{"formula": "SnZnCu2Se3Te", "sg": "Cm, No. 8", "case": "(001) plane strained biaxially by -2.4%", "xc": "DFT-HSE06", "total energy per atom referenced to zero strain [meV per atom]": 6.662, "avg. in-plane stress (+ = tension) [GPa]": -1.840}
{"formula": "Hg5Se4Te", "sg": "R3m", "case": "+2.4% uniaxial strain along [0001], other dimensions held", "xc": "SevenNet-0 (machine-learned potential)", "total energy per atom referenced to zero strain [meV per atom]": 3.290, "uniaxial tensile stress (negative in compression) [GPa]": 1.358}
{"formula": "Bi2O2Se", "sg": "I4/mmm, No. 139", "case": "(110) plane strained biaxially by -1.5%", "xc": "DFT-r2SCAN", "total energy per atom referenced to zero strain [meV per atom]": 5.097, "avg. in-plane stress (+ = tension) [GPa]": -2.792}
{"formula": "MgNiO2", "sg": "I41/amd", "case": "+2% biaxial strain in the (001) plane, other dimensions held", "xc": "MACE-MPA-0 (machine-learned potential)", "remark": "not the ground state", "total energy per atom referenced to zero strain [meV per atom]": 8.207, "avg. in-plane stress (+ = tension) [GPa]": 6.606}
{"formula": "ZrSn2Se6", "sg": "R-3, No. 148", "case": "(0001) plane strained biaxially by -3.6%, remaining dimensions unchanged", "xc": "r²SCAN+D3(BJ)", "total energy per atom referenced to zero strain [meV per atom]": 29.41, "avg. in-plane stress (+ = tension) [GPa]": -5.364}
{"formula": "IrN2", "sg": "P2_1/c, No. 14", "case": "(010) plane strained biaxially by -2.4%", "xc": "r²SCAN+D3(BJ)-ATM", "total energy per atom referenced to zero strain [meV per atom]": 33.30, "avg. in-plane stress (+ = tension) [GPa]": -25.64}
{"formula": "Al3B3As4Sb2", "sg": "P3m1", "case": "+1.5% biaxial strain in the (0001) plane", "xc": "DFT-PBEsol", "remark": "doubtful: the k-mesh, or the interpolation on it, may be too coarse", "total energy per atom referenced to zero strain [meV per atom]": 2.479, "avg. in-plane stress (+ = tension) [GPa]": 1.572}
{"formula": "Cd3Mg3Se5Te", "sg": "P3m1, No. 156", "case": "-2.4% strain along [0001], no Poisson relaxation", "xc": "vdW-DF2", "total energy per atom referenced to zero strain [meV per atom]": 4.010, "uniaxial tensile stress (negative in compression) [GPa]": -1.656}
{"formula": "Cr2Ti", "sg": "Fd-3m, No. 227", "case": "+1.12% shear deformation between [001] and [110]", "xc": "PET-OMat-S (machine-learned potential)", "total energy per atom referenced to zero strain [meV per atom]": 0.338, "shearing stress [GPa]": 0.742}
{"formula": "wurtzite-stannite CdCu2SiSe4", "case": "+2.25% shear deformation between [100] and [001]", "xc": "DFT-PBEsol", "total energy per atom referenced to zero strain [meV per atom]": 0.768, "shearing stress [GPa]": 0.499}
{"formula": "SnCu4GeS6", "sg": "Cm, No. 8", "case": "(100) plane strained biaxially by +1%", "xc": "PET-OMat-S (machine-learned potential)", "total energy per atom referenced to zero strain [meV per atom]": 1.587, "avg. in-plane stress (+ = tension) [GPa]": 1.290}
{"formula": "Al3CoPt2", "sg": "P4/mmm, No. 123", "case": "+1.5% uniaxial strain parallel to [110]", "xc": "PET-OMAD-S (machine-learned potential)", "total energy per atom referenced to zero strain [meV per atom]": 1.543, "uniaxial tensile stress (negative in compression) [GPa]": 2.510}
{"formula": "Sn3Pb3S2Se4", "sg": "C2", "case": "+0.5% biaxial strain in the (010) plane", "xc": "DFT-PBEsol", "total energy per atom referenced to zero strain [meV per atom]": 0.425, "avg. in-plane stress (+ = tension) [GPa]": 0.512}
{"formula": "Ge3Si", "sg": "P-4m2, No. 115", "case": "+3% strain along [001], no Poisson relaxation", "xc": "DFT-PBEsol", "total energy per atom referenced to zero strain [meV per atom]": 7.635, "uniaxial tensile stress (negative in compression) [GPa]": 3.670}
{"formula": "Al6Si5", "sg": "R-3c, No. 167", "case": "(0001) plane strained biaxially by -1.6%", "xc": "DFT-r2SCAN", "total energy per atom referenced to zero strain [meV per atom]": 5.368, "avg. in-plane stress (+ = tension) [GPa]": -2.837}
{"formula": "GaCu2BS4", "sg": "I-4, No. 82", "case": "+3% uniaxial strain parallel to [100]", "xc": "DFT-r2SCAN", "total energy per atom referenced to zero strain [meV per atom]": 4.119, "uniaxial tensile stress (negative in compression) [GPa]": 2.748}
{"formula": "GaCu5", "sg": "Cmmm, No. 65", "case": "(001) plane strained biaxially by +2%", "xc": "HSEsol", "remark": "doubtful", "total energy per atom referenced to zero strain [meV per atom]": 2.046}
{"formula": "Pt3HfS8", "sg": "P-3m1, No. 164", "case": "(0001) plane strained biaxially by +3%, remaining dimensions unchanged", "xc": "r²SCAN+D3(BJ)", "total energy per atom referenced to zero strain [meV per atom]": 25.33, "avg. in-plane stress (+ = tension) [GPa]": 6.535}
{"formula": "Y6C3Se2S", "sg": "C2/m, No. 12", "case": "(001) plane strained biaxially by +1%", "xc": "PET-MAD-S 1.6 (machine-learned potential)", "total energy per atom referenced to zero strain [meV per atom]": 2.392, "avg. in-plane stress (+ = tension) [GPa]": 1.934}
{"formula": "cubic Laves phase Cr2Nb", "case": "(001) plane strained biaxially by +0.5%", "xc": "MACE-MPA-0 (machine-learned potential)", "total energy per atom referenced to zero strain [meV per atom]": 0.543, "avg. in-plane stress (+ = tension) [GPa]": 1.240}
{"formula": "Mg2ZnO3", "sg": "I4/mmm", "case": "+2.4% uniaxial strain along [110], other dimensions held", "xc": "PET-MAD-S 1.6 (machine-learned potential)", "total energy per atom referenced to zero strain [meV per atom]": 4.520, "uniaxial tensile stress (negative in compression) [GPa]": 6.080}
{"formula": "2H-WS2", "case": "+3.6% shear deformation between [0001] and [11-20]", "xc": "r²SCAN+D3(BJ)", "total energy per atom referenced to zero strain [meV per atom]": 1.218, "shearing stress [GPa]": 0.573}
{"formula": "CuNaC2", "sg": "P4/mmm, No. 123", "case": "-0.5% uniaxial strain parallel to [100]", "xc": "r²SCAN+D4", "total energy per atom referenced to zero strain [meV per atom]": 0.056, "uniaxial tensile stress (negative in compression) [GPa]": -0.215}
{"formula": "Ti3Ag", "sg": "Pm-3n", "case": "-3% biaxial strain in the (001) plane, other dimensions held", "xc": "EAM (force field)", "total energy per atom referenced to zero strain [meV per atom]": 27.20, "avg. in-plane stress (+ = tension) [GPa]": -8.575}